First-principles data

| Compound | Symmetry | Case | experiment | Method | Remark | Result |
|---|---|---|---|---|---|---|
| ZrSi3O8 | No. 65 | - | - | DFT (LDA) | - | density 4.760 g/cm³; mean distance to the nearest neighbour 1.800 Å; lattice constant a 5.967 Å; lattice constant b 6.244 Å; lattice constant c 5.683 Å; mean distance from the Si site to its 6 nearest neighbours 1.805 Å |
| SnTaS2Te2 | No. 187 | - | - | PBE+D3(BJ) | - | density 7.364 g/cm³; mean distance to the nearest neighbour 2.883 Å; lattice constant a 3.316 Å; lattice constant c 14.66 Å; mean distance from the Sn site to its 6 nearest neighbours 3.296 Å |
| zincblende ZnTe | - | ε_biax = +1.2% in the (001) plane | unstrained ZnTe (cubic, F-43m): density 5.72 g/cm³ (298 K) | DFT-PBE | - | density 5.371 g/cm³; mean distance to the nearest neighbour 2.686 Å; shortest distance from Zn to its first shell of neighbours 2.686 Å; longest distance from Zn to its first shell of neighbours 2.686 Å; strain normal to the (001) plane -1.290 % |
| VTaN2 | No. 156 | - | - | DFT-PBE | - | density 9.056 g/cm³; mean distance to the nearest neighbour 1.953 Å; lattice constant a 3.317 Å; lattice constant c 10.01 Å; mean distance from the V site to its 4 nearest neighbours 1.951 Å |
| In3BP4 | No. 215 | - | - | DFT-PBEsol | - | density 4.698 g/cm³; mean distance to the nearest neighbour 2.229 Å; lattice constant a 5.533 Å; mean distance from the B site to its 4 nearest neighbours 2.047 Å |
| PbGaAg4Mn2 | No. 166 | - | - | DFT-PBE | - | density 9.203 g/cm³; mean distance to the nearest neighbour 2.763 Å; lattice constant a 4.669 Å; lattice constant c 23.46 Å; mean distance from the Pb site to its 14 nearest neighbours 3.140 Å |
| SiGa | No. 216 | - | - | DFT-r2SCAN | - | density 3.704 g/cm³; lattice constant a 5.597 Å |
| TlAsPb2N4 | No. 82 | under 4 GPa | - | DFT-PBEsol | - | density 9.959 g/cm³; mean distance to the nearest neighbour 2.073 Å; mean distance from the Pb site to its 4 nearest neighbours 2.627 Å |
| CrZr2B2 | No. 127 | alternating spin-up and spin-down (100) planes | - | DFT-PBE | - | density 6.481 g/cm³; mean distance to the nearest neighbour 2.243 Å |
| K2Ge2CS | No. 156 | - | - | DFT-PBE | - | density 3.432 g/cm³; mean distance to the nearest neighbour 2.555 Å; lattice constant a 3.488 Å; lattice constant c 12.28 Å; mean distance from the Ge site to its 3 nearest neighbours 2.297 Å |
| Bi2La | No. 65 | - | - | DFT-PBEsol | - | density 9.981 g/cm³; mean distance to the nearest neighbour 3.317 Å; lattice constant a 4.678 Å; lattice constant b 16.99 Å; lattice constant c 4.662 Å; mean distance from the Bi site to its 12 nearest neighbours 3.555 Å |
| RhCo3 | P-6m2 | - | - | DFT-PBEsol | - | density 10.27 g/cm³; mean distance to the nearest neighbour 2.455 Å; lattice constant a 2.550 Å; lattice constant c 8.029 Å; mean distance from the Rh site to its 12 nearest neighbours 2.554 Å |
| HfAl2MgO6 | No. 121 | - | - | DFT-PBEsol | - | density 6.277 g/cm³; mean distance to the nearest neighbour 1.910 Å; lattice constant a 5.100 Å; lattice constant c 7.174 Å; mean distance from the Mg site to its 20 nearest neighbours 2.791 Å |
| CdFeCs2C6N6 | No. 225 | ε_biax = -2.4% in the (001) plane | - | DFT-PBE | - | density 3.196 g/cm³; mean distance to the nearest neighbour 1.608 Å; shortest distance from Cs to its first shell of neighbours 3.744 Å; longest distance from Cs to its first shell of neighbours 3.894 Å; strain normal to the (001) plane 1.861 % |
| MoRb2O4 | No. 227 | - | MoRb2O4 (I, monoclinic, C2/m): density 3.877 g/cm³ (X-ray powder diffraction) | DFT-PBEsol | - | density 4.065 g/cm³; mean distance to the nearest neighbour 2.083 Å; lattice constant a 10.26 Å; mean distance from the Rb site to its 6 nearest neighbours 2.846 Å |
| GaAs | No. 107 | under 1.5 GPa | GaAs (cubic, F-43m) at ambient pressure: density 5.3 g/cm³ (single crystal) | rVV10 | - | density 5.654 g/cm³; mean distance to the nearest neighbour 2.515 Å; mean distance from the As site to its 3 nearest neighbours 2.614 Å |
| SnHfO4 | No. 115 | - | - | DFT-PBEsol | - | density 8.884 g/cm³; mean distance to the nearest neighbour 2.039 Å; lattice constant a 3.563 Å; lattice constant c 5.318 Å; mean distance from the Sn site to its 4 nearest neighbours 2.045 Å |
| WGeSiS6 | No. 3 | - | - | DFT-PBE | - | density 2.668 g/cm³; mean distance to the nearest neighbour 2.182 Å; lattice constant a 6.249 Å; lattice constant b 7.356 Å; lattice constant c 7.001 Å; β of the conventional cell 112.7 ° |
| Mg2TiSnO6 | R3 | - | - | DFT-PBEsol | - | density 4.794 g/cm³; mean distance to the nearest neighbour 1.974 Å; lattice constant a 5.171 Å; lattice constant c 13.96 Å; mean distance from the Mg site to its 6 nearest neighbours 2.111 Å |
| PdPtMn2 | No. 47 | - | - | DFT-PBE | not the ground state | density 11.27 g/cm³; mean distance to the nearest neighbour 2.712 Å; lattice constant a 2.968 Å; lattice constant b 3.438 Å; lattice constant c 5.940 Å; mean distance from the Mn site to its 12 nearest neighbours 2.799 Å |
| SiGe | No. 51 | - | - | DFT-r2SCAN | - | density 3.920 g/cm³; mean distance to the nearest neighbour 2.385 Å; lattice constant a 3.921 Å; lattice constant b 3.926 Å; lattice constant c 5.544 Å; mean distance from the Si site to its 4 nearest neighbours 2.385 Å |
| PbZrBa2O6 | No. 123 | - | - | DFT-PBEsol | - | density 7.372 g/cm³; mean distance to the nearest neighbour 2.264 Å; lattice constant a 5.963 Å; lattice constant c 4.238 Å; mean distance from the Pb site to its 5 nearest neighbours 2.138 Å |
| MoSb | No. 194 | - | - | DFT-PBEsol | - | density 8.675 g/cm³; mean distance to the nearest neighbour 2.702 Å; lattice constant a 4.302 Å; lattice constant c 5.199 Å; mean distance from the Mo site to its 8 nearest neighbours 2.753 Å |
| body-centered cubic Ag | - | - | Ag (phase not stated): density 10.5 g/cm³ (293 K, cubic) | DFT-r2SCAN | - | density 10.24 g/cm³; mean distance to the nearest neighbour 2.833 Å; lattice constant a 3.271 Å; mean distance from the Ag site to its 8 nearest neighbours 2.833 Å |
| γ-Fe2SiO4 | - | - | density 4.849 g/cm³ (γ (spinel), 296 K, X-ray diffraction), a = 8.237 Å (spinel, single crystal, 293 K, X-ray diffraction) | DFT-PBEsol | - | density 4.986 g/cm³; mean distance to the nearest neighbour 1.783 Å; lattice constant a 8.158 Å; mean distance from the Fe site to its 6 nearest neighbours 2.106 Å |
| SrZn13 | Fm-3c | -3% biaxial strain in the (001) plane | - | DFT-PBEsol | - | density 7.515 g/cm³; mean distance to the nearest neighbour 2.521 Å; shortest distance from Zn to its first shell of neighbours 2.443 Å; longest distance from Zn to its first shell of neighbours 2.961 Å; strain normal to the (001) plane 1.501 % |
| PdCo3Ge4 | No. 6 | - | - | DFT-PBEsol | - | density 8.839 g/cm³; mean distance to the nearest neighbour 2.346 Å; lattice constant a 5.376 Å; lattice constant b 3.295 Å; lattice constant c 6.085 Å; β of the conventional cell 90.52 ° |
| GeCSi2O8 | No. 5 | - | - | DFT-r2SCAN | - | density 3.178 g/cm³; mean distance to the nearest neighbour 1.533 Å; lattice constant a 6.555 Å; lattice constant b 6.506 Å; lattice constant c 6.587 Å; β of the conventional cell 90.50 ° |
| Mg3Hg3S4Se2 | Cm | - | - | DFT-PBEsol | - | density 6.364 g/cm³; mean distance to the nearest neighbour 2.505 Å; lattice constant a 13.24 Å; lattice constant b 3.854 Å; lattice constant c 10.67 Å; β of the conventional cell 112.9 ° |
| HgInS2 | P63/mmc | - | - | DFT-PBEsol | - | density 7.488 g/cm³; mean distance to the nearest neighbour 2.712 Å; lattice constant a 3.806 Å; lattice constant c 13.41 Å; mean distance from the Hg site to its 6 nearest neighbours 2.881 Å |
| RuTaO4 | No. 14 | - | - | DFT-PBE | - | density 9.181 g/cm³; mean distance to the nearest neighbour 2.027 Å; lattice constant a 4.992 Å; lattice constant b 4.996 Å; lattice constant c 5.020 Å; β of the conventional cell 90.98 ° |
| Ta3Si5 | No. 123 | - | - | DFT-r2SCAN | - | density 9.501 g/cm³; mean distance to the nearest neighbour 2.721 Å; lattice constant a 4.019 Å; lattice constant c 7.393 Å; mean distance from the Si site to its 12 nearest neighbours 2.765 Å |